| Formula | Case | Functional | Remark | Energy change on ligand uptake [eV] |
|---|---|---|---|---|
| fluorinated α-Al<sub>2</sub>O<sub>3</sub>(0001) with 15.3 F/nm² | reaction Al* + F* + iPrOH(g) → Al(OiPr)* + HF(g) at a top Al atom (originally bonded to 3 O and 3 F), 1.37 nm^2 surface supercell | ωB97M-V//r2SCAN+rVV10 | not checked against measurements | 0.15 |
| clean m-HfO<sub>2</sub>(-111) | reaction Hf* + Hdmae(g) → Hf(dmae)* + H* (on O) (dmae = 2-dimethylaminoethoxide) at a top Hf atom (originally bonded to 6 O), 1.31 nm^2 surface supercell | RPBE//r2SCAN+rVV10 | not checked against measurements | -0.77 |
| amorphous-state AlF<sub>3</sub> | reaction AlBr* + F* + SiBr4(g) → AlBr2* + SiFBr3(g) at a top Al atom (originally bonded to 5 F), 1.39 nm^2 surface supercell | r2SCAN+rVV10 | not checked against measurements; one site of one small amorphous model | -0.02 |